DFT results

Task: estimate the DFT (r2SCAN) result for an O atom (bonded to 3 Ga at 1.86 to 1.99 Å) in In-Ga-Zn oxide (amorphous, 1:4:1 metal atomic ratio) (defect-free, quenched sample 1) (remark: such values missed their lab check; a learned potential made the glass).
Answer: ¹⁷O quadrupolar coupling constant C_Q 6.30 MHz and quadrupole asymmetry parameter η 0.25

Q: What does PBEsol on r2SCAN geometries give for Li_i in amorphous Nb2O5 (charge +1, Fermi level at mid-gap, mean over cells' lowest sites) (remark: not checked against measurements; a learned potential made the glass)?
A: The solution energy with bulk lithium as the reference state is -3.44 eV and the E_sol (ref. free Li atom) is -5.12 eV.

Q: What does PBEsol ΔSCF on r2SCAN geometries give for the mean line of the regular O atoms 3 to 5.5 Å from the metal in the amorphous Al2O3 in a stack of amorphous Al2O3 between Ru(0001) electrodes (remark: one small model of the interface; the stack has a lower, rebuilt form; the oxide's binding energies are probably too high)?
A: The O 1s XPS peak position in binding energy (EF = 0, calibrated to one measured peak) is 531.41 eV.

Task: estimate the r2SCAN+rVV10 result for Ni6 cluster adsorbed on the bare TiN(111) surface with Ti termination (unreacted with the surface) (remark: this method missed its lab check; the slab's magnetism may be an artefact).
Answer: energy of the heaped or upright form less the flat-lying form 1.87 eV